Calculated properties

## HF-covered rutile TiO2(110) (1.7 HF/nm², initially bare), lateral cell area of 1.15 nm²
rev-vdW-DF2//r2SCAN+rVV10 results
remark: a rebuilt layer, which a real surface needn't reach; sensitive to the slab's thickness
shift of the vacuum level from the unmodified surface (against the potential deep in the slab): 0.02 eV

## H-capped Si(100)-(2×1) dimer surface, one H per dimer atom, after Cl substitution of 5.1 H per square nanometre, lateral cell area of 1.18 nm²
rev-vdW-DF2//r2SCAN+rVV10 results
remark: r2SCAN+rVV10 missed its lab check on level shifts
shift of the vacuum level from the unmodified surface (against the potential deep in the slab): 0.86 eV

## initially bare bixbyite In2O3(111), after replacing 0.6 O per nm² by S, lateral cell area of 1.78 nm²
HSE06//r2SCAN+rVV10 results
shift of the vacuum level from the unmodified surface (against the potential deep in the slab): 0.17 eV

## restructured, hydroxylated h-La2O3(0001) surface bearing OH, after OH-to-Br exchange at 2.5 sites per nm², lateral cell area of 1.20 nm²
HSE06//r2SCAN+rVV10 results
remark: a rebuilt layer, which a real surface needn't reach
shift of the vacuum level from the unmodified surface (against the potential deep in the slab): 1.47 eV